Calculated properties

aqueous cleavage of the Sn-O bond of Sn(OH)3-OGa(OH)2(H2O) (a cluster model of an oxide of In, Ga, Zn or Sn, such as IGZO or ITO) by H2O2 (keeping its O-O bond), 3 additional explicit H₂O, etchant at 1 mol L⁻¹, path starting with binding of the new group at the metal center | r2SCAN-D4/SMD//B3LYP-D4 (remark: this method missed its lab check; includes the metal's uptake of water; the metal may hold too few waters; forms with a further bridge, which can be much lower, were left out) | Gibbs free energy of the reactant complex relative to the separated reactants at 25 °C -73.8 kJ mol⁻¹ | ΔG of TS1 for Sn-O bond formation at 25 °C with respect to the separate reactants -24.4 kJ mol⁻¹ | Gibbs free energy of the first intermediate (bond intact, new non-water ligand on the metal) relative to the separated reactants at 25 °C -39.7 kJ mol⁻¹ | G(TS2, 2 H transfers) − G(separated reactants) at 25 °C -41.1 kJ mol⁻¹ | ΔG(IM2) relative to isolated reactants (bond unbroken, new metal-bound group other than H₂O, T = 25 °C) -79.9 kJ mol⁻¹ | TS3 Gibbs energy vs. free reactants (2 H transfers, 25 °C) -39.3 kJ mol⁻¹
SiClCH3 adsorbed on Si-terminated ZrSi2(021) (axes c < a < b) | r2SCAN+rVV10//rev-vdW-DF2 (remark: the same calculation in rev-vdW-DF2 missed its lab check) | ΔE_form (ref. CH4(g), SiH4(g), HCl(g), H2(g)) -1.61 eV
dissociation step *Al(CH3)Cl → *AlCl + *CH3 on the (110) facet of Mo | harmonic transition-state theory on rev-vdW-DF2 (remark: this method missed its lab check on barriers) | log10 of the reverse rate coefficient in s⁻¹ per surface site at 300 °C, for unit coverages of the reacting species 4.2
clean W(100) surface, one impact of a neutral 8 eV He atom, incident along the normal, on a line that passes 1.19 Å from W at the top and 1.11 Å from W 1.5 Å below the top, slab at 0 K, at the moment of the greatest force on the projectile | DFT-r2SCAN (remark: not checked against measurements; one trajectory, not a mean) | potential energy U, with U = 0 for the slab at rest and the projectile infinitely far away 4.01 eV